Simulation summary

Al3Ga2As5 [Cm] by PET-OMAD-S (machine-learned potential) -> bulk modulus 66 GPa
WNi3AlGa [P4mm] by PET-OMat-S (machine-learned potential) -> bulk modulus 183 GPa